Simulation summary

r²SCAN+rVV10 run on Si(100)-(2×1) passivated with one H per dimer atom (two per dimer), etch step H(g) → H (on its neighbour Si), with the surface's Si-Si parted (the first reaction of H• near the Ge-Si back bond of (*Si)2(*SiH)GeH; Ge in place of the reacting Si atom), surface area of 1.18 nm² per cell (remark: this method missed its lab check on barriers; another bond may react more easily; no saddle was found; semilocal DFT tends to lower or remove radicals' barriers) finished: ETS − EIS = 0.00 eV
HSE06-D3(BJ)//r²SCAN+rVV10 with a CCSD(T) cluster correction run on amorphous SiO2 surface with a coverage of 4.1 OH/nm², etch step (*O)2SiF2 + NH3(g) → (*O)SiF2(NH2) + *OH (NH3 breaking the Si-O back bond; once the site has reacted with 1 HF), fourfold-coordinated Si, initially 1.57/1.58 Å from its F neighbors and 1.59/1.61 Å from its O neighbors, 1.59 Å bond dissociates, 1.45 nm² simulation cell (remark: r2SCAN+rVV10 missed its lab check on barriers; a higher saddle may lie on the way; one patch of a glass that a learned potential made; one site of one small amorphous model; other bonds change too; the saddle covers only part of the step; the surface is metastable, as it has a lower form) finished: barrier height ΔE‡ above the adsorbed pre-reaction complex = 1.59 eV, ETS (relative to separated reactants) = 0.81 eV, backward activation energy Ea,b = 0.71 eV
HSE06-D3(BJ)//r²SCAN+rVV10 run on Si(110) slab with the remaining surface sites capped by H atoms, reaction F* + H* → HF(g) (recombinative desorption) at two bonded surface atoms (Si-F and Ge-H), in-plane supercell area of 1.25 nm² (remark: r2SCAN+rVV10 missed its lab check on barriers) finished: energy barrier = 2.79 eV, reverse activation energy relative to the adsorbed products = 0.30 eV, overall Ea (max. rise from any state to a later state, incl. desorption) = 2.79 eV
rev-vdW-DF2//r²SCAN+rVV10 run on Cl-covered Au(111) (5.2 Cl atoms per nm² on the terrace), etch step *AuCl2 + *Cl → AuCl3(g) (the Au is an adatom, and takes Cl from the terrace), surface area of 1.16 nm² per cell (remark: not checked against measurements; the saddle may be that of another motion) finished: reaction barrier = 0.78 eV, reverse activation energy from the adsorbed products = 0.19 eV, overall activation barrier including product desorption (maximum energy increase from any state to a subsequent one) = 3.03 eV